{"compound": "GaAl5", "space_group": "No. 187", "system": "(11-20)-oriented surface, 5.7 Å film", "method": "PET-OMAD-S (machine-learned potential)", "surface energy γ [J m⁻²]": 0.94}
{"compound": "TiNbMo", "space_group": "P3m1", "system": "(11-20) surface, 11.2 Å film", "method": "r2SCAN+D3(BJ)-ATM+SOC", "remark": "doubtful: it includes the strain energy of another functional's geometry", "surface energy γ [J m⁻²]": 2.61}
{"compound": "Zn3Al", "space_group": "No. 123", "system": "(1 1 0)-oriented surface, 9.8 Å film", "method": "r2SCAN+D3(BJ)", "surface energy γ [J m⁻²]": 1.38}
{"compound": "Nb4VMn5", "space_group": "P4/mmm", "system": "(110) surface, 6.3 Å film", "method": "PET-OMat-S (machine-learned potential)", "surface energy γ [J m⁻²]": 2.39}
{"compound": "Ti3Se", "space_group": "I-4", "system": "(110) surface, 14.2 Å film", "method": "SevenNet-l3i5 (machine-learned potential)", "surface energy γ [J m⁻²]": 1.15}
{"compound": "CaCu3", "space_group": "No. 166", "system": "(11-20)-oriented surface, 8.2 Å film", "method": "r2SCAN meta-GGA", "surface energy γ [J m⁻²]": 1.18}
{"compound": "Mg8Bi", "space_group": "No. 139", "system": "(0 0 1)-oriented surface, 8.9 Å film", "method": "HSEsol+SOC", "remark": "doubtful: it includes the strain energy of another functional's geometry", "surface energy γ [J m⁻²]": 0.70}
{"compound": "RuIr2Co", "space_group": "No. 123", "system": "(1 1 0)-oriented surface, 5.7 Å film", "method": "MACE-MPA-0 (machine-learned potential)", "surface energy γ [J m⁻²]": 2.77}